Simulation summary

## triclinic C12H12Cl4N2Ni in P-1, No. 2
r2SCAN+rVV10 results
theoretical E_gap: 0.75 eV

## cubic RuPdAs in F-43m, No. 216
DFT-HSE06 results
V/N: 15.5 Å³/atom

## rhombohedral AgInSeTe in R3m, No. 160, +2.4% biaxial strain in the (0001) plane
DFT-r2SCAN results
V/N: 32.1 Å³/atom

## orthorhombic MgZr3Ir2NiIn2 in Amm2, No. 38
DFT-r2SCAN results
V/N: 18.3 Å³/atom

## monoclinic MgHg4Se2Te3 in C2/m, No. 12
DFT-PBEsol results
V/N: 25.3 Å³/atom

## monoclinic C3H6N6O5 in P2_1/c, No. 14, at 3 GPa
TM results
remark: doubtful
hole effective mass (harmonic mean over directions): 6.325 m_0

## monoclinic Pb2YNbO6 in C2/m, No. 12, +0.8% biaxial strain in the (001) plane
DFT-HSE06 results
first-shell Y bond distance (max.): 2.257 Å
strain component in the direction normal to (001): -0.899 %

## C14H12F4Br2N2 in P21/c
HSE06+D3 results
remark: doubtful: two programs disagree under rVV10
conduction-band effective mass: 3.74 m_0

## tetragonal W2MnPtNi2 in P4mm, No. 99, +0.8% biaxial strain in the (100) plane
DFT-PBEsol results
density of states N(E) averaged over approximately EF ± 0.4 eV: 0.916 states/eV per atom
largest local magnetic moment (spin contribution): 2.735 μ_B
strain-induced change in total energy: 2.536 meV/atom
mean in-plane stress (negative in compression): 3.856 GPa

## orthorhombic V4O9 in Pnma, No. 62
rev-vdW-DF2 results
density of states N(E) averaged over approximately EF ± 0.4 eV: 0.271 states/eV per atom
spin polarisation near the Fermi level: 49.43 %
largest local magnetic moment (spin contribution): 1.072 μ_B

## monoclinic BaPbAl4O8 in Pm, No. 6
DFT-HSE06 results
theoretical smallest valence-to-conduction band gap at the same k-point: 5.832 eV

## monoclinic Ag3BiSe4 in C2/m, No. 12
PET-OMAD-S (machine-learned potential) results
remark: without LO-TO splitting
highest phonon wavenumber at q = 0 (without LO–TO splitting): 195 1/cm